Computed values

Crystal & Symmetry & System & Functional & Remark & Result \\
\hline
RhAl6Ge2 & P31m & neutral Al vacancy (V_{Al}) (11-fold site), periodic cell with 54 atoms & DFT-r2SCAN & - & electronic DOS in a window of about ±0.4 eV centered on the Fermi energy 0.212 states/eV per atom \\
Cu6InO8 & I4/mmm & S-for-O substitution (S_{O}), 1 of 16 replaced & DFT-HSE06 & - & electronic DOS in a window of about ±0.4 eV centered on the Fermi energy 0.321 states/eV per atom \\
Ta7Mo & P-1 & neutral interstitial C (C_{i}), periodic cell with 32 atoms & DFT-PBEsol & - & electronic DOS in a window of about ±0.4 eV centered on the Fermi energy 1.033 states/eV per atom \\
Cu9Al2Ge & P4/mmm & neutral Cu vacancy (V_{Cu}) (site 1 of 4), periodic cell with 48 atoms & DFT-PBEsol & - & electronic DOS in a window of about ±0.4 eV centered on the Fermi energy 0.301 states/eV per atom \\
Ti2TaNbCo12 & P4/mmm & Mo-for-Ti substitution (Mo_{Ti}), 1 of 4 replaced & DFT-PBEsol & - & electronic DOS in a window of about ±0.4 eV centered on the Fermi energy 1.151 states/eV per atom \\
α-Sn & Fd-3m & substitutional Nb (Nb_{Sn}), 1 of 32 replaced & HSE12s & - & electronic DOS in a window of about ±0.4 eV centered on the Fermi energy 0.214 states/eV per atom \\
BaMnIrAs2 & I-4m2 & neutral antisite Mn on the Ir sublattice (Mn_{Ir}), periodic cell with 25 atoms & DFT-r2SCAN & not the ground state & electronic DOS in a window of about ±0.4 eV centered on the Fermi energy 0.489 states/eV per atom; electron spin polarization in an energy window around E_F 27.90 %; M_tot per cell 19.43 μ_B; largest atomic spin magnetic moment 3.918 μ_B \\
VIr7 & Fm-3m & - & vdW-DF-cx & - & electronic DOS in a window of about ±0.4 eV centered on the Fermi energy 0.811 states/eV per atom \\
2H-TaSe2 & P6_3/mmc & Hf-for-Ta substitution (Hf_{Ta}), 1 of 8 replaced & BEEF-vdW & doubtful: the cells may differ in a second way, such as a distortion that only some of them made, so their differences needn't come from the stated change & electronic DOS in a window of about ±0.4 eV centered on the Fermi energy 0.592 states/eV per atom \\
1T-NbSe2 & - & vanadium-for-Nb substitution, 1 of 9 replaced & DFT-PBEsol & - & electronic DOS in a window of about ±0.4 eV centered on the Fermi energy 0.523 states/eV per atom; electron spin polarization in an energy window around E_F -1.30 %; largest atomic spin magnetic moment 1.215 μ_B \\
RuPt2CuAl2 & P-4m2 & neutral Al self-interstitial (Al_{i}), periodic cell with 24 atoms & DFT-PBEsol & - & electronic DOS in a window of about ±0.4 eV centered on the Fermi energy 0.640 states/eV per atom \\
Ag8In2Sn & P-1 & - & DFT-PBEsol & - & electronic DOS in a window of about ±0.4 eV centered on the Fermi energy 0.272 states/eV per atom \\
BaAg2BSe4 & I-42m & - & v2-sregTM & - & electronic DOS in a window of about ±0.4 eV centered on the Fermi energy 0.347 states/eV per atom \\
Y3C & Immm & Zr-for-Y substitution (Zr_{Y}) (site 1 of 2), 1 of 27 replaced & r2SCAN+SOC & - & electronic DOS in a window of about ±0.4 eV centered on the Fermi energy 1.007 states/eV per atom \\
MoP & P3m1 & K-for-Mo substitution (K_{Mo}), 1 of 18 replaced & SCAN+rVV10 & - & electronic DOS in a window of about ±0.4 eV centered on the Fermi energy 0.370 states/eV per atom \\
VIr3 & Pm-3m & Pd substituting for V, 1 in 8 & SCAN+rVV10 & - & electronic DOS in a window of about ±0.4 eV centered on the Fermi energy 0.676 states/eV per atom \\
Ba4CaSn3O12 & Im-3m & - & DFT-HSE06 & - & electronic DOS in a window of about ±0.4 eV centered on the Fermi energy 0.620 states/eV per atom \\
Mg5AgSn4 & P4/mmm & neutral interstitial H (H_{i}), periodic cell with 40 atoms & N12 & - & electronic DOS in a window of about ±0.4 eV centered on the Fermi energy 0.416 states/eV per atom \\
Mg14NiSn & Amm2 & neutral Mg vacancy (V_{Mg}) (site 2 of 7), periodic cell with 32 atoms & TPSS & - & electronic DOS in a window of about ±0.4 eV centered on the Fermi energy 0.406 states/eV per atom \\
Sc4Ge2Sb & I-42d & Bi-for-Sb substitution (Bi_{Sb}), 1 of 4 replaced & DFT-PBEsol & - & electronic DOS in a window of about ±0.4 eV centered on the Fermi energy 0.740 states/eV per atom \\
Sn3Si7 & Imm2 & Bi substituting for Si (site 1 of 7), 1 in 21 & DFT-r2SCAN & - & electronic DOS in a window of about ±0.4 eV centered on the Fermi energy 0.147 states/eV per atom \\
TiIrPt2 & P4/mmm & neutral Ir vacancy, 32-atom cell & DFT-HSE06 & - & electronic DOS in a window of about ±0.4 eV centered on the Fermi energy 0.366 states/eV per atom \\
Hf3TiIn & Cmcm & Ta substituting for Hf (site 2 of 3), 3.33% Ta & DFT-PBEsol & - & electronic DOS in a window of about ±0.4 eV centered on the Fermi energy 0.999 states/eV per atom \\
ScRh2Sn & P4/mmm & - & r2SCAN+rVV10 & - & electronic DOS in a window of about ±0.4 eV centered on the Fermi energy 0.542 states/eV per atom \\